Q: What does r2SCAN+rVV10 give for orthorhombic CsAuNpSe3 (space group Cmcm, No. 63)?
A: The enthalpy of formation is -1.31 eV/atom.

Task: estimate the r2SCAN+rVV10 result for rhombohedral ordered K0.625Na0.375Cl (space group R-3m, No. 166).
Answer: formation energy relative to the convex hull 24 meV per atom, crystal binding energy relative to isolated atoms 3.37 eV/atom and ρ 2.11 g/cm3

Task: estimate the r²SCAN result for TiCo5 (space group Cmmm).
Answer: mean Bader atomic volume of titanium 9.1 Å^3 and mean Bader atomic volume of cobalt 11.9 Å^3

Task: estimate the r²SCAN result for monoclinic Ta4BS5 (space group C2/m, No. 12).
Answer: electric field gradient V_zz at B -0.38 ×10²¹ V/m², B quadrupolar asymmetry parameter η_Q 0.39, magnitude of the B quadrupole coupling constant 0.373 MHz and max. NQR freq. (B) 0.191 MHz

Q: What does r²SCAN give for monoclinic La2PdGe2 (space group C2/m, No. 12) (remark: metallic, and in good metals electrons carry most of the heat)?
A: The Pugh ratio (K/G) is 2.18, the longitudinal sound velocity is 4.15 km/s, the transverse speed of sound is 2.21 km/s, the mean sound speed is 2.47 km/s, the Debye temperature T_D is 253 K and the minimum lattice thermal conductivity κ_min is 0.56 W/m·K.

Q: What does r2SCAN+rVV10 give for orthorhombic Pb3O2(CO3) (space group Pnma, No. 62)?
A: The density of states effective mass for electrons is 1.1 m₀, the N_c at 300 K is 2.9e+19 cm⁻³, the ΔE to next CB is 0.00 eV, the effective mass of a hole (m*_h) is 2.1 m₀, the hole density-of-states effective mass is 5.0 m₀ and the effective density of states in the valence band at 300 K is 2.8e+20 cm⁻³.

Q: What does r²SCAN give for hexagonal Ti2Fe3Sn (space group P63/mmc, No. 194)?
A: The size of the spin moment per titanium atom with spin-orbit interaction included is 1.13 Bohr magnetons, the size of the spin moment per iron atom with spin-orbit interaction included is 2.48 Bohr magnetons and the net spin magnetic moment including spin–orbit interaction is 4.25 μB per formula unit.

Task: estimate the r²SCAN result for tetragonal Zr5Co2Ge (space group I4/mcm, No. 140).
Answer: electric field gradient V_zz at Co 4.83 ×10²¹ V/m², Co quadrupolar asymmetry parameter η_Q 0.08, magnitude of the Co quadrupole coupling constant 49.0 MHz, max. NQR freq. (Co) 10.5 MHz, electric field gradient V_zz at Ge 5.20 ×10²¹ V/m² and Ge quadrupolar asymmetry parameter η_Q 0.01

Task: estimate the r²SCAN result for monoclinic Ra2EuUO6 (space group P21/c, No. 14).
Answer: plasma energy 0.17 eV, root mean square (RMS) electron velocity on the Fermi surface 0.11 ×10⁵ m/s, product of resistivity and mean free path 206 ×10⁻¹⁶ Ω m², minimum plasma frequency 0.09 eV, max. plasma freq. 0.22 eV and ρ_0λ along the best axis 147 ×10⁻¹⁶ Ω m²

Task: estimate the r²SCAN result for tetragonal Sr2Cu4Ga3Al (space group P-4m2, No. 115).
Answer: lightness (L*) 87, CIE a* -1, CIELAB b* 9 and CIE 1976 a,b chroma 9

Task: estimate the r²SCAN result for cubic Ra2EuRhO6 (space group Fm-3m, No. 225).
Answer: saturation magnetic polarisation J_s 0.30 T and spin polarisation at the Fermi level 100 %

Q: What does r²SCAN give for orthorhombic La3ScGe2 (space group Immm, No. 71)?
A: The ε″ (interband, 3 eV) is 13 and the ε″ (interband, 5 eV) is 7.8.